Relaxed structures from a DFT study of Mn substituting for Co at the coincidence interface of Si-terminated CoSi2(111) with two sheets of graphene

They can include metastable forms and reference structures, such as a clean host or a free molecule. Learned potentials proposed many of the starting structures, and made any amorphous part.

A periodic cell (Co31MnSi64), relaxed in r2SCAN+rVV10:
96
Lattice="10.6141 0 0 0 10.6141 0 0 0 10.6141" pbc="T T T"
Co 0.004 0.007 0.003
Mn 5.311 2.533 0.003
Co 2.68 2.667 0.004
Co 7.939 2.664 0.004
Co 5.309 5.224 0.004
Co 0.002 5.312 0.004
Co 2.692 7.973 0.004
Co 7.927 7.972 0.003
Si 1.318 1.337 1.325
Si 9.302 1.337 1.328
Si 1.318 3.984 1.335
Si 9.302 3.98 1.332
Si 1.333 6.645 1.323
Si 3.983 6.615 1.331
Si 6.635 6.609 1.328
Si 9.286 6.649 1.326
Si 1.318 9.278 1.328
Si 4.007 9.28 1.306
Si 6.614 9.283 1.309
Si 9.301 9.274 1.324
Si 3.92 1.339 1.394
Si 6.697 1.334 1.392
Si 3.925 4.023 1.39
Si 6.693 4.023 1.388
Co 5.309 2.665 2.633
Co 5.31 7.972 2.622
Co 2.698 10.598 2.616
Co 7.924 10.597 2.618
Co 0.002 2.641 2.657
Co 2.635 5.324 2.677
Co 7.982 5.322 2.676
Co 0.002 7.969 2.656
Si 1.34 1.309 3.976
Si 3.988 1.337 3.996
Si 6.631 1.338 3.998
Si 9.28 1.306 3.972
Si 1.324 3.968 3.987
Si 3.98 3.984 3.995
Si 6.639 3.98 3.994
Si 9.294 3.973 3.991
Si 3.991 6.645 3.979
Si 6.629 6.649 3.982
Si 9.303 6.646 3.996
Si 1.315 6.651 3.999
Si 1.339 9.297 3.973
Si 3.987 9.277 3.996
Si 6.633 9.274 3.993
Si 9.281 9.298 3.978
Co 0.002 0 5.311
Co 5.309 0.007 5.311
Co 2.656 2.643 5.311
Co 7.962 2.641 5.31
Co 0.002 5.301 5.31
Co 5.311 5.312 5.309
Co 2.658 7.968 5.31
Co 7.962 7.968 5.31
Si 1.34 1.306 6.645
Si 3.987 1.339 6.626
Si 6.632 1.335 6.624
Si 1.324 3.974 6.634
Si 3.981 3.982 6.624
Si 6.638 3.984 6.628
Si 9.296 3.967 6.63
Si 1.317 6.647 6.622
Si 3.989 6.648 6.64
Si 6.631 6.644 6.638
Si 9.302 6.65 6.625
Si 1.338 9.298 6.647
Si 3.989 9.275 6.626
Si 6.632 9.277 6.628
Si 9.281 9.297 6.645
Si 9.279 1.309 6.65
Co 2.636 5.324 7.944
Co 7.984 5.322 7.944
Co 0.004 2.642 7.965
Co 5.309 2.667 7.987
Co 0.003 7.968 7.965
Co 5.309 7.97 7.998
Co 2.697 10.598 8.003
Co 7.921 10.597 8.006
Si 3.921 1.337 9.227
Si 6.699 1.339 9.226
Si 3.925 4.025 9.233
Si 6.695 4.022 9.232
Si 1.317 1.338 9.296
Si 9.304 1.335 9.293
Si 1.319 3.982 9.286
Si 9.3 3.983 9.29
Si 1.331 6.649 9.299
Si 3.985 6.61 9.29
Si 6.635 6.613 9.292
Si 9.288 6.645 9.296
Si 1.321 9.274 9.293
Si 4.007 9.284 9.314
Si 6.614 9.277 9.31
Si 9.3 9.277 9.296

A periodic cell (Co31MnSi64, net moment 2.1 μB), relaxed in r2SCAN+rVV10:
96
Lattice="10.6141 0 0 0 10.6141 0 0 0 10.6141" pbc="T T T"
Si 1.32 1.326 1.325
Si 9.292 1.333 1.329
Si 1.321 3.988 1.331
Si 3.978 3.985 1.325
Si 6.634 3.989 1.329
Si 9.291 3.982 1.327
Si 1.322 6.628 1.326
Si 3.977 6.63 1.329
Si 6.636 6.625 1.325
Si 9.291 6.632 1.331
Si 1.319 9.288 1.329
Si 9.293 9.283 1.325
Si 3.944 1.365 1.361
Si 6.667 1.359 1.358
Si 3.946 9.25 1.359
Si 6.667 9.257 1.362
Co 2.642 0 2.662
Co 7.973 0.001 2.665
Co -0.001 2.656 2.653
Co 5.306 2.666 2.663
Co 2.651 5.308 2.653
Co 7.962 5.307 2.653
Co 5.307 7.949 2.664
Co -0.001 7.959 2.653
Si 1.322 1.334 3.984
Si 3.977 1.327 3.983
Si 6.634 1.333 3.987
Si 9.292 1.329 3.982
Si 1.324 3.98 3.979
Si 3.975 3.988 3.985
Si 6.638 3.982 3.981
Si 9.288 3.985 3.982
Si 1.323 6.635 3.982
Si 3.976 6.627 3.981
Si 6.637 6.632 3.985
Si 9.289 6.63 3.979
Si 1.323 9.282 3.981
Si 3.977 9.288 3.986
Si 6.636 9.283 3.983
Si 9.291 9.286 3.985
Co -0.001 0.001 5.305
Co 5.306 0.001 5.305
Co 2.651 2.656 5.305
Co 7.962 2.656 5.305
Co -0.001 5.308 5.305
Co 5.306 5.307 5.305
Co 2.651 7.959 5.305
Co 7.962 7.959 5.305
Si 1.322 1.329 6.625
Si 3.977 1.332 6.627
Si 6.636 1.326 6.624
Si 9.29 1.334 6.629
Si 1.323 3.985 6.632
Si 3.976 3.983 6.626
Si 6.636 3.988 6.629
Si 9.29 3.98 6.628
Si 1.324 6.629 6.628
Si 3.975 6.632 6.629
Si 6.638 6.627 6.625
Si 9.288 6.635 6.631
Si 1.32 9.286 6.628
Si 3.978 9.282 6.623
Si 6.635 9.288 6.627
Si 9.291 9.281 6.626
Co 2.64 0 7.945
Co 7.971 0.001 7.947
Co 5.306 2.666 7.947
Co 5.307 7.949 7.947
Co -0.001 2.655 7.957
Co 2.651 5.308 7.957
Co 7.962 5.307 7.957
Co 10.613 7.959 7.957
Si 3.945 1.358 9.248
Si 6.669 9.249 9.249
Si 1.319 1.331 9.285
Si 9.293 1.326 9.281
Si 6.667 1.365 9.251
Si 1.322 3.983 9.279
Si 3.977 3.989 9.285
Si 6.635 3.985 9.281
Si 9.291 3.987 9.284
Si 1.321 6.633 9.283
Si 3.979 6.626 9.282
Si 6.635 6.63 9.286
Si 9.291 6.627 9.28
Si 1.32 9.282 9.281
Si 3.945 9.256 9.251
Si 9.292 9.289 9.285
Co -0.001 0 10.612
Mn 5.306 0 10.612
Co 2.641 2.665 10.612
Co 7.97 2.665 10.612
Co -0.001 5.307 10.612
Co 5.306 5.307 10.612
Co 7.971 7.949 10.613
Co 2.642 7.95 10.612

A periodic cell (C84Co35MnSi72, net moment 1.7 μB), relaxed in r2SCAN+rVV10 with the first 69 atoms held:
192
Lattice="5.6295 9.7506 0 -11.259 0 0 0 0 20.6422" pbc="T T T"
C -9.938 0.454 15.361
C -2.432 0.453 15.366
C -4.844 0.918 15.366
C -1.091 0.918 15.361
C -7.257 1.382 15.364
C -3.504 1.382 15.369
C -9.669 1.847 15.358
C -5.916 1.847 15.364
C -8.33 2.31 15.364
C -0.823 2.311 15.358
C -3.235 2.775 15.366
C 0.517 2.775 15.361
C -5.648 3.239 15.358
C -1.894 3.239 15.364
C -8.061 3.704 15.366
C -4.308 3.704 15.361
C -6.72 4.168 15.361
C 0.786 4.169 15.366
C -1.627 4.632 15.364
C 2.126 4.632 15.369
C -4.04 5.097 15.358
C -0.287 5.098 15.364
C -6.452 5.561 15.358
C -2.7 5.56 15.364
C -5.112 6.025 15.361
C 2.394 6.025 15.366
C -0.019 6.489 15.358
C 3.735 6.489 15.364
C -2.432 6.954 15.366
C 1.321 6.954 15.361
C -4.844 7.419 15.366
C -1.091 7.419 15.361
C -3.504 7.883 15.369
C 4.002 7.883 15.364
C -5.916 8.348 15.364
C 1.59 8.347 15.358
C -0.823 8.812 15.358
C 2.929 8.811 15.364
C -3.236 9.276 15.366
C 0.517 9.275 15.361
C -1.895 9.74 15.364
C 5.611 9.74 15.358
Si -9.134 0.296 18.769
Si -5.378 0.299 18.769
Si -1.629 0.3 18.769
Si -3.504 3.547 18.769
Si 0.252 3.55 18.769
Si -7.258 3.551 18.769
Si -5.378 6.8 18.769
Si -1.629 6.801 18.769
Si 2.125 6.797 18.769
Co -9.133 2.464 19.424
Co -5.382 2.466 19.424
Co -1.626 2.467 19.424
Co -7.255 5.717 19.424
Co -3.503 5.714 19.424
Co 0.248 5.716 19.424
Co -5.382 8.966 19.424
Co -1.626 8.968 19.424
Co 2.126 8.964 19.424
Si -7.257 1.382 20.189
Si -3.504 1.382 20.186
Si 0.249 1.382 20.189
Si -5.38 4.632 20.189
Si -1.627 4.632 20.189
Si 2.126 4.632 20.186
Si -3.504 7.883 20.186
Si 0.249 7.883 20.189
Si 4.002 7.883 20.189
Si -9.135 2.465 1.063
Si -5.381 2.46 1.07
Si -1.627 2.465 1.063
Si -7.262 5.72 1.068
Si -3.499 5.72 1.068
Si 0.248 5.718 1.065
Si -5.381 8.96 1.062
Si -1.629 8.963 1.065
Si 2.127 8.962 1.065
Co 0.249 1.379 1.83
Co -5.381 4.638 1.843
Co -1.622 4.629 1.849
Co 2.119 4.629 1.848
Co 0.249 7.884 1.848
Co -7.267 1.376 1.855
Co -3.496 1.375 1.852
Co -3.504 7.885 1.851
Co 4.003 7.885 1.852
Si -9.126 0.289 2.612
Si -5.381 0.298 2.582
Si -1.637 0.289 2.611
Si -3.506 3.55 2.568
Si -7.256 3.55 2.568
Si 0.248 3.558 2.604
Si -5.381 6.798 2.6
Si -1.627 6.798 2.585
Si 2.124 6.799 2.584
Si 0.243 1.372 4.032
Si -3.506 1.359 4.149
Si -1.618 4.634 4.144
Si 2.103 4.634 4.143
Si -5.386 4.655 4.141
Si -3.491 7.885 4.137
Si 0.242 7.874 4.144
Si 3.977 7.884 4.138
Si -7.268 1.36 4.151
Co -5.387 0.286 4.885
Co 0.242 3.501 4.939
Co -7.247 3.558 4.862
Co -3.526 3.557 4.862
Co -5.387 6.807 4.916
Co -1.628 6.791 4.893
Co 2.112 6.792 4.892
Co -9.177 0.299 4.953
Co -1.597 0.298 4.952
Si -9.039 2.513 5.642
Si -5.387 2.459 5.642
Si -1.735 2.512 5.643
Si -5.388 8.876 5.647
Si -7.268 5.706 5.657
Si -3.507 5.705 5.658
Si 0.242 5.707 5.663
Si -1.63 8.961 5.657
Si 2.114 8.961 5.658
Mn 0.243 1.371 6.384
Si -5.388 0.278 7.187
Si -7.267 3.553 7.186
Si -3.506 3.554 7.187
Si -1.627 6.796 7.191
Si 2.11 6.797 7.19
Si -5.389 6.856 7.232
Si -9.117 0.246 7.273
Si -1.657 0.244 7.271
Si 0.242 3.644 7.259
Co -9.164 2.43 7.931
Co -1.611 2.429 7.931
Co -5.388 2.462 7.924
Co -7.236 5.719 7.949
Co -3.542 5.719 7.951
Co 0.241 5.74 7.964
Co -1.655 8.974 7.965
Co 2.137 8.974 7.965
Si -7.23 1.418 8.589
Si -3.546 1.418 8.582
Si -5.389 4.592 8.566
Si -1.666 4.632 8.605
Si 2.148 4.632 8.598
Si -3.452 7.822 8.614
Si 3.931 7.819 8.619
Si 0.241 7.907 8.619
Si 0.242 1.568 8.842
C -6.223 0.426 12.01
C -2.47 0.426 12.022
C -8.636 0.891 12.027
C -4.883 0.89 12.009
C -7.295 1.355 12.01
C -9.707 1.82 12.047
C -2.202 1.82 12.028
C -4.615 2.283 12.01
C -0.862 2.284 12.046
C -7.027 2.749 12.011
C -3.275 2.748 12.014
C -5.687 3.212 12.01
C 1.82 3.212 12.033
C -8.099 3.677 12.017
C -0.593 3.676 12.03
C -3.007 4.141 12.011
C 0.747 4.14 12.027
C -5.419 4.605 12.009
C -1.666 4.605 12.012
C -7.831 5.07 12.014
C -4.078 5.07 12.011
C -6.492 5.534 12.012
C 1.014 5.534 12.019
C -1.397 5.999 12.013
C 2.355 5.998 12.014
C -3.81 6.462 12.012
C -0.058 6.462 12.02
C -6.223 6.926 12.012
C -2.47 6.927 12.013
C -4.883 7.39 12.013
C 2.622 7.391 12.013
C 0.211 7.855 12.018
C 3.963 7.855 12.012
C -2.202 8.32 12.018
C 1.551 8.32 12.017
C -4.615 8.784 12.024
C -0.862 8.784 12.018
C -3.274 9.249 12.022
C 4.232 9.249 12.024
C 1.82 9.712 12.014
C 5.572 9.712 12.039
C 0.211 1.355 12.053

A periodic cell (C84Co35MnSi72, net moment 3.2 μB), relaxed in r2SCAN+rVV10 with the first 69 atoms held:
192
Lattice="5.6295 9.7506 0 -11.259 0 0 0 0 20.6422" pbc="T T T"
C -9.938 0.454 15.361
C -2.432 0.453 15.366
C -4.844 0.918 15.366
C -1.091 0.918 15.361
C -7.257 1.382 15.364
C -3.504 1.382 15.369
C -9.669 1.847 15.358
C -5.916 1.847 15.364
C -8.33 2.31 15.364
C -0.823 2.311 15.358
C -3.235 2.775 15.366
C 0.517 2.775 15.361
C -5.648 3.239 15.358
C -1.894 3.239 15.364
C -8.061 3.704 15.366
C -4.308 3.704 15.361
C -6.72 4.168 15.361
C 0.786 4.169 15.366
C -1.627 4.632 15.364
C 2.126 4.632 15.369
C -4.04 5.097 15.358
C -0.287 5.098 15.364
C -6.452 5.561 15.358
C -2.7 5.56 15.364
C -5.112 6.025 15.361
C 2.394 6.025 15.366
C -0.019 6.489 15.358
C 3.735 6.489 15.364
C -2.432 6.954 15.366
C 1.321 6.954 15.361
C -4.844 7.419 15.366
C -1.091 7.419 15.361
C -3.504 7.883 15.369
C 4.002 7.883 15.364
C -5.916 8.348 15.364
C 1.59 8.347 15.358
C -0.823 8.812 15.358
C 2.929 8.811 15.364
C -3.236 9.276 15.366
C 0.517 9.275 15.361
C -1.895 9.74 15.364
C 5.611 9.74 15.358
Si -9.134 0.296 18.769
Si -5.378 0.299 18.769
Si -1.629 0.3 18.769
Si -3.504 3.547 18.769
Si 0.252 3.55 18.769
Si -7.258 3.551 18.769
Si -5.378 6.8 18.769
Si -1.629 6.801 18.769
Si 2.125 6.797 18.769
Co -9.133 2.464 19.424
Co -5.382 2.466 19.424
Co -1.626 2.467 19.424
Co -7.255 5.717 19.424
Co -3.503 5.714 19.424
Co 0.248 5.716 19.424
Co -5.382 8.966 19.424
Co -1.626 8.968 19.424
Co 2.126 8.964 19.424
Si -7.257 1.382 20.189
Si -3.504 1.382 20.186
Si 0.249 1.382 20.189
Si -5.38 4.632 20.189
Si -1.627 4.632 20.189
Si 2.126 4.632 20.186
Si -3.504 7.883 20.186
Si 0.249 7.883 20.189
Si 4.002 7.883 20.189
Si -9.135 2.463 1.068
Si -5.381 2.463 1.069
Si -1.626 2.463 1.068
Si -7.256 5.716 1.067
Si -3.504 5.715 1.067
Si 0.249 5.715 1.066
Si -5.381 8.964 1.07
Si -1.629 8.964 1.068
Si 2.127 8.964 1.068
Co -7.26 1.379 1.849
Co -3.5 1.379 1.845
Co 0.25 1.38 1.843
Co -5.38 4.634 1.847
Co -1.625 4.632 1.839
Co 2.126 4.632 1.838
Co -3.504 7.881 1.841
Co 0.25 7.881 1.84
Co 4.003 7.882 1.843
Si -9.135 0.295 2.593
Si -5.379 0.298 2.572
Si -1.625 0.296 2.593
Si -7.257 3.548 2.572
Si -3.502 3.548 2.571
Si 0.251 3.548 2.577
Si -5.38 6.8 2.592
Si -1.627 6.798 2.576
Si 2.126 6.798 2.576
Si -7.278 1.364 4.149
Si -3.499 1.363 4.148
Si 0.241 1.369 4.139
Si -5.389 4.635 4.149
Si -1.635 4.621 4.138
Si 2.117 4.621 4.137
Si -3.514 7.872 4.137
Si 0.241 7.87 4.139
Si 3.996 7.872 4.139
Co -9.159 0.277 4.901
Co -5.389 0.286 4.869
Co -1.618 0.277 4.901
Co -7.266 3.538 4.87
Co -3.511 3.538 4.869
Co 0.241 3.536 4.877
Co -5.389 6.808 4.9
Co -1.637 6.788 4.877
Co 2.119 6.788 4.877
Si -9.141 2.455 5.65
Si -5.388 2.454 5.641
Si -1.635 2.455 5.649
Si -3.511 5.704 5.649
Si 0.242 5.704 5.636
Si -1.634 8.954 5.649
Si -7.266 5.704 5.651
Si -5.388 8.954 5.737
Si 2.117 8.954 5.65
Si -9.143 0.284 7.184
Si -5.388 0.289 7.167
Si -1.631 0.281 7.185
Si -7.262 3.535 7.168
Si -3.512 3.534 7.168
Si 0.242 3.543 7.166
Si -5.389 6.791 7.184
Si -1.628 6.781 7.166
Si 2.111 6.783 7.167
Co -9.128 2.449 7.938
Co -1.646 2.448 7.937
Co -5.388 2.453 7.923
Co -7.257 5.694 7.939
Co -3.521 5.692 7.936
Co 0.241 5.701 7.921
Co -1.63 8.964 7.938
Co 2.113 8.964 7.938
Mn -5.385 8.953 8.347
Si -7.237 1.385 8.584
Si -3.54 1.384 8.576
Si -5.389 4.587 8.577
Si -1.635 4.619 8.579
Si 2.116 4.62 8.573
Si 0.241 7.867 8.574
Si 0.243 1.562 8.695
Si -3.342 7.771 8.692
Si 3.827 7.774 8.699
C -6.309 0.4 12.007
C -2.556 0.401 12.015
C -8.722 0.865 12.013
C -4.969 0.865 12.007
C -7.381 1.329 12.004
C 0.125 1.33 12.026
C -9.793 1.794 12.021
C -2.288 1.794 12.014
C -4.701 2.258 12.007
C -0.948 2.258 12.021
C -7.113 2.723 12.007
C -3.361 2.722 12.006
C -5.773 3.186 12.01
C 1.734 3.186 12.015
C -8.185 3.651 12.011
C -0.679 3.65 12.011
C -3.093 4.115 12.004
C 0.661 4.115 12.012
C -5.505 4.579 12.014
C -1.752 4.579 12.002
C -7.917 5.044 12.014
C -4.164 5.044 12.012
C -6.578 5.508 12.019
C 0.928 5.508 12.011
C -1.483 5.973 12.007
C 2.269 5.972 12.012
C -3.896 6.436 12.016
C -0.143 6.436 12.013
C -6.309 6.9 12.021
C -2.556 6.901 12.012
C -4.969 7.364 12.021
C 2.536 7.365 12.014
C 0.125 7.83 12.014
C 3.877 7.829 12.017
C -2.288 8.295 12.017
C 1.465 8.294 12.015
C -4.701 8.758 12.021
C -0.948 8.759 12.016
C -3.36 9.223 12.017
C 4.146 9.223 12.021
C 1.733 9.687 12.012
C 5.486 9.687 12.026

A slab (C84Co35MnSi72, net moment 1.7 μB), relaxed in r2SCAN+rVV10 with the first 69 atoms held:
192
Lattice="5.6295 9.7506 0 -11.259 0 0 0 0 30.24" pbc="T T F"
C -9.938 0.454 9.83
C -2.432 0.453 9.834
C -4.844 0.918 9.834
C -1.091 0.918 9.83
C -7.257 1.382 9.833
C -3.504 1.382 9.837
C -9.669 1.847 9.827
C -5.916 1.847 9.832
C -8.33 2.31 9.832
C -0.823 2.311 9.827
C -3.235 2.775 9.834
C 0.517 2.775 9.83
C -5.648 3.239 9.827
C -1.894 3.239 9.832
C -8.061 3.704 9.834
C -4.308 3.704 9.83
C -6.72 4.168 9.83
C 0.786 4.169 9.834
C -1.627 4.632 9.833
C 2.126 4.632 9.837
C -4.04 5.097 9.827
C -0.287 5.098 9.832
C -6.452 5.561 9.827
C -2.7 5.56 9.832
C -5.112 6.025 9.83
C 2.394 6.025 9.834
C -0.019 6.489 9.827
C 3.735 6.489 9.832
C -2.432 6.954 9.834
C 1.321 6.954 9.83
C -4.844 7.419 9.834
C -1.091 7.419 9.83
C -3.504 7.883 9.837
C 4.002 7.883 9.833
C -5.916 8.348 9.832
C 1.59 8.347 9.827
C -0.823 8.812 9.827
C 2.929 8.811 9.832
C -3.236 9.276 9.834
C 0.517 9.275 9.83
C -1.895 9.74 9.832
C 5.611 9.74 9.827
Si -9.134 0.296 13.237
Si -5.378 0.299 13.237
Si -1.629 0.3 13.237
Si -3.504 3.547 13.237
Si 0.252 3.55 13.237
Si -7.258 3.551 13.237
Si -5.378 6.8 13.237
Si -1.629 6.801 13.237
Si 2.125 6.797 13.237
Co -9.133 2.464 13.892
Co -5.382 2.466 13.892
Co -1.626 2.467 13.892
Co -7.255 5.717 13.892
Co -3.503 5.714 13.892
Co 0.248 5.716 13.892
Co -5.382 8.966 13.892
Co -1.626 8.968 13.892
Co 2.126 8.964 13.892
Si -7.257 1.382 14.658
Si -3.504 1.382 14.655
Si 0.249 1.382 14.657
Si -5.38 4.632 14.657
Si -1.627 4.632 14.658
Si 2.126 4.632 14.655
Si -3.504 7.883 14.655
Si 0.249 7.883 14.657
Si 4.002 7.883 14.658
C -6.24 0.423 6.46
C -2.487 0.423 6.46
C -8.652 0.887 6.46
C -4.899 0.887 6.46
C -7.312 1.351 6.46
C 0.194 1.351 6.46
C -9.725 1.816 6.46
C -2.219 1.816 6.46
C -4.631 2.28 6.46
C -0.878 2.28 6.46
C -7.044 2.745 6.46
C -3.291 2.744 6.46
C -5.704 3.209 6.46
C 1.802 3.209 6.46
C -8.116 3.673 6.46
C -0.61 3.673 6.46
C -3.023 4.137 6.46
C 0.73 4.137 6.46
C -5.435 4.602 6.46
C -1.683 4.602 6.46
C -7.848 5.066 6.46
C -4.095 5.066 6.46
C -6.508 5.53 6.46
C 0.998 5.53 6.46
C -1.414 5.995 6.46
C 2.339 5.995 6.46
C -3.827 6.459 6.46
C -0.074 6.459 6.46
C -6.24 6.923 6.46
C -2.487 6.923 6.46
C -4.899 7.387 6.46
C 2.607 7.388 6.46
C 0.194 7.852 6.46
C 3.947 7.852 6.46
C -2.219 8.316 6.46
C 1.534 8.316 6.46
C -4.631 8.781 6.46
C -0.878 8.78 6.46
C -3.291 9.245 6.46
C 4.215 9.245 6.46
C 1.802 9.709 6.46
C 5.555 9.709 6.46
Si -9.135 2.465 16.174
Si -5.381 2.461 16.181
Si -1.626 2.465 16.175
Si -7.262 5.72 16.179
Si -3.498 5.72 16.179
Si 0.249 5.719 16.176
Si -5.38 8.961 16.172
Si -1.629 8.963 16.176
Si 2.127 8.962 16.176
Co 0.25 1.379 16.941
Co -7.266 1.376 16.967
Co -3.495 1.375 16.964
Co -5.38 4.639 16.954
Co -1.62 4.629 16.961
Co 2.119 4.629 16.96
Co -3.504 7.886 16.963
Co 0.249 7.884 16.958
Co 4.003 7.886 16.964
Si -9.126 0.29 17.727
Si -5.38 0.299 17.694
Si -1.635 0.29 17.725
Si -7.255 3.551 17.681
Si -3.506 3.55 17.681
Si 0.249 3.557 17.718
Si -5.38 6.799 17.713
Si -1.626 6.799 17.697
Si 2.125 6.8 17.696
Si 0.244 1.373 19.145
Si -3.491 7.887 19.25
Si 3.979 7.887 19.25
Si -7.267 1.36 19.263
Si -3.504 1.36 19.261
Si -1.616 4.634 19.256
Si 2.105 4.634 19.256
Si -5.385 4.656 19.252
Si 0.244 7.876 19.255
Co -5.386 0.286 19.999
Co -7.246 3.559 19.975
Co -3.524 3.558 19.975
Co -5.385 6.809 20.03
Co -1.627 6.793 20.005
Co 2.114 6.794 20.004
Co -9.178 0.302 20.069
Co -1.593 0.302 20.067
Co 0.244 3.498 20.054
Si -9.038 2.514 20.757
Si -5.385 2.46 20.753
Si -1.732 2.513 20.757
Si -7.266 5.707 20.77
Si -3.506 5.706 20.771
Si 0.244 5.708 20.774
Si -5.386 8.877 20.764
Si -1.63 8.963 20.773
Si 2.118 8.963 20.773
Mn 0.245 1.368 21.518
Si -5.385 0.275 22.301
Si -7.267 3.553 22.299
Si -3.503 3.552 22.299
Si -1.625 6.798 22.303
Si 2.112 6.798 22.302
Si -5.386 6.857 22.346
Si -9.114 0.246 22.39
Si -1.658 0.245 22.387
Si 0.245 3.648 22.368
Co -9.164 2.432 23.05
Co -1.606 2.43 23.049
Co -5.386 2.461 23.034
Co -7.234 5.719 23.062
Co -3.539 5.719 23.063
Co 0.243 5.742 23.073
Co -1.653 8.974 23.082
Co 2.141 8.974 23.082
Si -7.227 1.419 23.698
Si -3.545 1.419 23.698
Si -5.387 4.591 23.678
Si -1.664 4.635 23.714
Si 2.15 4.635 23.714
Si -3.442 7.815 23.74
Si 3.929 7.814 23.739
Si 0.243 7.907 23.74
Si 0.245 1.628 24.017

A slab (C84Co35MnSi72, net moment 3.3 μB), relaxed in r2SCAN+rVV10 with the first 69 atoms held:
192
Lattice="5.6295 9.7506 0 -11.259 0 0 0 0 30.24" pbc="T T F"
C -9.938 0.454 9.83
C -2.432 0.453 9.834
C -4.844 0.918 9.834
C -1.091 0.918 9.83
C -7.257 1.382 9.833
C -3.504 1.382 9.837
C -9.669 1.847 9.827
C -5.916 1.847 9.832
C -8.33 2.31 9.832
C -0.823 2.311 9.827
C -3.235 2.775 9.834
C 0.517 2.775 9.83
C -5.648 3.239 9.827
C -1.894 3.239 9.832
C -8.061 3.704 9.834
C -4.308 3.704 9.83
C -6.72 4.168 9.83
C 0.786 4.169 9.834
C -1.627 4.632 9.833
C 2.126 4.632 9.837
C -4.04 5.097 9.827
C -0.287 5.098 9.832
C -6.452 5.561 9.827
C -2.7 5.56 9.832
C -5.112 6.025 9.83
C 2.394 6.025 9.834
C -0.019 6.489 9.827
C 3.735 6.489 9.832
C -2.432 6.954 9.834
C 1.321 6.954 9.83
C -4.844 7.419 9.834
C -1.091 7.419 9.83
C -3.504 7.883 9.837
C 4.002 7.883 9.833
C -5.916 8.348 9.832
C 1.59 8.347 9.827
C -0.823 8.812 9.827
C 2.929 8.811 9.832
C -3.236 9.276 9.834
C 0.517 9.275 9.83
C -1.895 9.74 9.832
C 5.611 9.74 9.827
Si -9.134 0.296 13.237
Si -5.378 0.299 13.237
Si -1.629 0.3 13.237
Si -3.504 3.547 13.237
Si 0.252 3.55 13.237
Si -7.258 3.551 13.237
Si -5.378 6.8 13.237
Si -1.629 6.801 13.237
Si 2.125 6.797 13.237
Co -9.133 2.464 13.892
Co -5.382 2.466 13.892
Co -1.626 2.467 13.892
Co -7.255 5.717 13.892
Co -3.503 5.714 13.892
Co 0.248 5.716 13.892
Co -5.382 8.966 13.892
Co -1.626 8.968 13.892
Co 2.126 8.964 13.892
Si -7.257 1.382 14.658
Si -3.504 1.382 14.655
Si 0.249 1.382 14.657
Si -5.38 4.632 14.657
Si -1.627 4.632 14.658
Si 2.126 4.632 14.655
Si -3.504 7.883 14.655
Si 0.249 7.883 14.657
Si 4.002 7.883 14.658
C -6.284 0.451 6.461
C -2.531 0.45 6.461
C -8.696 0.915 6.461
C -4.944 0.915 6.461
C -7.356 1.379 6.461
C 0.15 1.379 6.46
C -9.769 1.843 6.461
C -2.263 1.843 6.461
C -4.675 2.308 6.46
C -0.922 2.308 6.46
C -7.088 2.772 6.461
C -3.335 2.772 6.461
C -5.748 3.236 6.46
C 1.758 3.236 6.461
C -8.16 3.701 6.461
C -0.654 3.701 6.461
C -3.067 4.165 6.461
C 0.686 4.165 6.461
C -5.479 4.629 6.46
C -1.727 4.629 6.461
C -7.892 5.094 6.461
C -4.139 5.094 6.461
C -6.552 5.558 6.46
C 0.954 5.558 6.46
C -1.458 6.022 6.461
C 2.295 6.022 6.461
C -3.871 6.487 6.461
C -0.118 6.487 6.46
C -6.284 6.951 6.461
C -2.531 6.951 6.461
C -4.943 7.415 6.461
C 2.563 7.415 6.461
C 0.15 7.88 6.46
C 3.903 7.879 6.461
C -2.263 8.344 6.461
C 1.49 8.344 6.46
C -4.675 8.808 6.46
C -0.922 8.808 6.46
C -3.335 9.272 6.461
C 4.171 9.273 6.461
C 1.758 9.737 6.46
C 5.511 9.737 6.461
Si -9.136 2.463 16.179
Si -5.382 2.464 16.18
Si -1.627 2.464 16.179
Si -7.257 5.716 16.178
Si -3.505 5.715 16.178
Si 0.248 5.715 16.177
Si -5.382 8.965 16.18
Si -1.63 8.964 16.179
Si 2.126 8.964 16.179
Co 2.125 4.632 16.949
Co -7.261 1.379 16.96
Co -3.501 1.379 16.956
Co 0.249 1.381 16.953
Co -5.381 4.635 16.958
Co -1.626 4.632 16.951
Co -3.505 7.881 16.952
Co 0.249 7.882 16.951
Co 4.002 7.882 16.954
Si -9.137 0.295 17.706
Si -5.381 0.298 17.684
Si -1.626 0.296 17.705
Si -7.258 3.548 17.684
Si -3.503 3.548 17.684
Si 0.249 3.547 17.69
Si -5.381 6.8 17.705
Si -1.628 6.799 17.689
Si 2.125 6.798 17.689
Si 0.239 1.369 19.249
Si 2.114 4.622 19.249
Si -3.517 7.873 19.248
Si 0.238 7.871 19.25
Si 3.994 7.873 19.25
Si -7.281 1.364 19.261
Si -3.502 1.364 19.259
Si -5.391 4.636 19.261
Si -1.637 4.622 19.25
Co -9.162 0.278 20.014
Co -5.391 0.286 19.982
Co -1.621 0.278 20.013
Co -7.27 3.539 19.982
Co -3.513 3.539 19.982
Co 0.239 3.535 19.991
Co -5.391 6.809 20.015
Co -1.641 6.79 19.99
Co 2.117 6.789 19.989
Si 0.239 5.705 20.747
Si -9.143 2.456 20.764
Si -5.391 2.455 20.752
Si -1.638 2.456 20.764
Si -7.268 5.705 20.764
Si -3.514 5.705 20.764
Si -1.637 8.955 20.764
Si 2.115 8.955 20.764
Si -5.391 8.956 20.85
Si -9.148 0.285 22.298
Si -5.392 0.288 22.281
Si -1.636 0.283 22.297
Si -7.267 3.537 22.28
Si -3.515 3.536 22.28
Si 0.239 3.542 22.28
Si -5.393 6.793 22.3
Si -1.635 6.785 22.28
Si 2.109 6.785 22.279
Co -5.392 2.454 23.033
Co 0.237 5.703 23.028
Co -9.132 2.449 23.054
Co -1.649 2.448 23.053
Co -7.261 5.695 23.052
Co -3.525 5.695 23.052
Co -1.637 8.965 23.053
Co 2.111 8.965 23.053
Mn -5.392 8.958 23.462
Si -7.239 1.387 23.695
Si -3.545 1.386 23.694
Si -5.393 4.587 23.693
Si -1.638 4.621 23.689
Si 2.111 4.621 23.689
Si 0.237 7.868 23.69
Si 0.239 1.572 23.833
Si -3.346 7.772 23.828
Si 3.821 7.771 23.826
